| Formula | Space group | System | experiment | Theory | Calculated direct band gap [eV] |
|---|---|---|---|---|---|
| thallium bismuth sulfide (TlBiS2) | R-3m | on the r2SCAN+rVV10 structure | band gap = 0.4 eV | DD-r²SCANH | 0.92 |